First-principles data

HSE06 ΔSCF on r2SCAN+rVV10 geometries run on amorphous SiO2 with 4.1 Si-CH3 per nm², surface O atom (bonded to Si, and to Al of the adsorbate; 0.4 Å below the adsorbate-free surface's top heavy atom) beside reacted AlMe3 (split into C2H6Al (on O) and CH3 (on Si)), coverage 0.69 per nm² (remark: its lab check passed, but had no case like this; one small patch, and a learned potential made the glass; other products may be lower) finished: BE(O 1s) relative to E_vac of the surface prior to adsorption (single-line experimental calibration) = 536.25 eV, O 1s binding energy shift relative to the substrate peak = -1.03 eV
HSE06 ΔSCF on r2SCAN+rVV10 geometries run on surface-fluorinated monoclinic HfO2(001) bearing 7.6 bridging fluorine atoms per square nanometer, surface O atom (bonded to 2 Hf, and to Mo of the adsorbate; 0.3 Å below the adsorbate-free surface's top heavy atom) beside intact adsorbed MoO2Cl2, surface coverage 0.95 nm⁻² (remark: its lab check passed, but had no case like this; one of several forms of this termination; the surface is metastable, as it has a lower form; partly dissociated, with a bond stretched by over 18%) finished: BE(O 1s) relative to E_vac of the surface prior to adsorption (single-line experimental calibration) = 537.07 eV, O 1s binding energy shift relative to the substrate peak = 0.59 eV
PBEsol ΔSCF on r2SCAN+rVV10 geometries run on clean α-Al2O3(0001) slab, O atom (bonded to C, and to Al of the surface) of intact adsorbed acetone, surface coverage 0.73 nm⁻² (remark: less sure, as electrons probably drifted into a level that the hole pulls down) finished: BE(O 1s) relative to E_vac of the surface prior to adsorption (single-line experimental calibration) = 538.90 eV, O 1s binding energy shift relative to the substrate peak = 3.43 eV